Simulation summary

Within GGA-PBEsol, Zr6Co2C5N in Pmmm, orthorhombic is found to have a net magnetic moment μ of 0.00 μB per atom. K4NaBi11Fe12O38 in F-43m, cubic was studied in HSE06+D3, where its computed energy band gap equals 2.69 eV. Ba3SrO3 in Pmmn was studied in r²SCAN, where its calculated density equals 4.75 g/cm³, its formation energy ΔE_cp relative to the most competing phases equals 41 meV atom⁻¹, its cohesive energy per atom equals 4.74 eV per atom and its DOS(E_F) equals 0.16 per eV per atom. Within r²SCAN, Ca2LaGaS5 in Pnma, orthorhombic is found to have a volume of 23.1 A^3/atom. Within r²SCAN+rVV10, Ti4Te5 in C2/c is found to have a calculated density of 6.43 g/cm³, a formation energy ΔE_cp relative to the most competing phases of 15 meV atom⁻¹, a cohesive energy per atom of 4.43 eV per atom and a DOS(E_F) of 0.25 per eV per atom. NaNbO3 in Fd-3m was studied in r²SCAN, where its net magnetic moment μ equals 0.00 μB per atom. Fe15Ni17 in R-3m was studied in GGA-PBEsol, where its bulk modulus B_0 equals 209 GPa. Within r²SCAN, Sc3Rh3P2S in P-62m, hexagonal is found to have a net magnetic moment μ of 0.00 μB per atom. Tl2TeO6 in P321 was studied in HSE, where its computed smallest direct band-gap energy E_g,dir equals 1.04 eV. Li2Ti2NbN5 in C2/m (no spin) was studied in r²SCAN, where its formation enthalpy equals -1.42 eV per atom. Mo2O5 in P2_1/c, monoclinic was studied in r²SCAN+rVV10, where its formation enthalpy equals -2.10 eV per atom. Within r²SCAN, the MgTiTa2N4 (0 1 1) surface in Pmma, orthorhombic is found to have a surface energy of 2.29 J m⁻².